Calculated properties

## Zr₃PdSi₃ in C2/m, #12, (001) plane strained biaxially by +1.5%
r²SCAN results
longest Pd bond length in the first coordination shell: 2.514 angstrom
εzz (z normal to the (001) plane): -1.082 %

## Nb₂V₂PdIn in Cmm2, #35
r²SCAN results
longest Pd bond length in the first coordination shell: 3.368 angstrom

## PdHF6 in C2/m, +0.75% biaxial strain in the (001) plane
r2SCAN+D3(BJ) results
longest Pd bond length in the first coordination shell: 1.939 angstrom
εzz (z normal to the (001) plane): -0.228 %

## PdNiGe₂ in P2₁/m, #11, -1.2% axial strain in the [001] direction
r²SCAN results
longest Pd bond length in the first coordination shell: 2.928 angstrom
average Poisson strain: 0.424 %

## Pd5AuBi4 in Immm
r²SCAN results
longest Pd bond length in the first coordination shell: 2.934 angstrom

## LuPdAl in Pnma, #62
r²SCAN results
longest Pd bond length in the first coordination shell: 3.009 angstrom

## Hf₂PdN in Cmcm, #63, +2% axial strain in the [100] direction
r²SCAN results
longest Pd bond length in the first coordination shell: 3.381 angstrom
average Poisson strain: -0.525 %

## BaAg₂Pd in Cmcm, #63
r²SCAN results
longest Pd bond length in the first coordination shell: 3.331 angstrom

## MnP-type PdGe in Pnma, at 7.5 GPa
r²SCAN results
longest Pd bond length in the first coordination shell: 2.931 angstrom
volume change: -4.683 %

## MnFe₈Pd₂Ni in Pmm2, #25, -1.2% axial strain in the [001] direction
GGA-PBEsol results
remark: doubtful
longest Pd bond length in the first coordination shell: 2.604 angstrom
average Poisson strain: 0.454 %

## PdSn₃ in Cmce, #64
r²SCAN results
longest Pd bond length in the first coordination shell: 2.954 angstrom

## Pd₃Co₂In₂ in C2/m, #12, (100) plane strained biaxially by +3%
GGA-PBEsol results
longest Pd bond length in the first coordination shell: 3.001 angstrom
εzz (z normal to the (100) plane): -4.246 %